Simulation summary

| compound | space group | method | remark | electron effective mass m* [m₀] |
|---|---|---|---|---|
| LiSbAs₂ | I4̄2d, tetragonal | DFT-r2SCAN | doubtful | 0.52 |